Computed values

| Compound | Space group | Functional | Result | measured |
|---|---|---|---|---|
| GeSi₅ | P3m1 | DFT (PBEsol) | elastic constant C33 186.7 GPa; elastic constant C44 54.58 GPa; Poisson's ratio (Hill average) 0.225; Vickers hardness (empirical estimate) 9.122 GPa; longitudinal speed of sound in a polycrystal 7.685 km/s; transverse speed of sound in a polycrystal 4.577 km/s | - |
| CdI2-type hafnium diselenide | - | PBE+D3(BJ) | elastic constant C33 46.48 GPa; elastic constant C44 14.44 GPa | - |
| bct carbon | I4/mmm | DFT (PBE) | elastic constant C33 1148 GPa; elastic constant C44 432.0 GPa; Poisson's ratio (Hill average) 0.108; Vickers hardness (empirical estimate) 61.80 GPa; longitudinal speed of sound in a polycrystal 16.93 km/s; transverse speed of sound in a polycrystal 11.22 km/s | C (diamond, Fd-3m): Poisson's ratio = 0.07 (CVD), Vickers hardness = 7000 kgf/mm², longitudinal speed of sound = 18000 m/s (average value), transverse speed of sound = 12.8 km/s |
| K₂PtC₂ | P3̄m1 | r2SCAN meta-GGA | elastic constant C33 343.2 GPa; elastic constant C44 6.34 GPa; Poisson's ratio (Hill average) 0.305 | - |